r²SCAN run on Pd3Ge (Pm-3m) finished: absorption of a small sphere in water (400 to 700 nm) = 9.6 μm²/μm³, absorption of a small sphere in water (700 to 1350 nm) = 2.1 μm²/μm³